Simulation summary

Task: estimate the DFT (r2SCAN) result for wurtz-kesterite Cu₂ZnSiS₄.
Answer: average on-site harmonic force constant for copper 65 N/m, average on-site harmonic force constant for zinc 109 N/m, average on-site harmonic force constant for silicon 282 N/m and average on-site harmonic force constant for sulfur 176 N/m

Task: estimate the r2SCAN+U result for Ba₃Fe₂RhO₉ [P6₃mc].
Answer: average on-site harmonic force constant for barium 95 N/m, average on-site harmonic force constant for iron 225 N/m, average on-site harmonic force constant for rhodium 588 N/m and average on-site harmonic force constant for oxygen 152 N/m

Task: estimate the DFT (r2SCAN) result for ordered Ba₀.₂Sr₀.₈O [C2/m].
Answer: average on-site harmonic force constant for barium 107 N/m, average on-site harmonic force constant for strontium 115 N/m and average on-site harmonic force constant for oxygen 81 N/m

Q: What does r2SCAN+U give for RbCr₃O₈ [C2/m]?
A: The average on-site harmonic force constant for rubidium is 31 N/m, the average on-site harmonic force constant for chromium is 763 N/m and the average on-site harmonic force constant for oxygen is 274 N/m.

Task: estimate the r2SCAN+rVV10 result for Ga₇Te₁₀ [R32].
Answer: average on-site harmonic force constant for gallium 124 N/m and average on-site harmonic force constant for tellurium 106 N/m

Q: What does DFT (r2SCAN) give for baghdadite (Ca₃ZrSi₂O₉)?
A: The average on-site harmonic force constant for calcium is 127 N/m, the average on-site harmonic force constant for zirconium is 368 N/m, the average on-site harmonic force constant for silicon is 763 N/m and the average on-site harmonic force constant for oxygen is 273 N/m.

Q: What does r2SCAN+rVV10 give for BaS2 [I4/mcm]?
A: The average on-site harmonic force constant for barium is 77 N/m and the average on-site harmonic force constant for sulfur is 112 N/m.

Task: estimate the DFT (r2SCAN) result for SrNbF₆ [R3̄m].
Answer: average on-site harmonic force constant for strontium 127 N/m, average on-site harmonic force constant for niobium 549 N/m and average on-site harmonic force constant for fluorine 96 N/m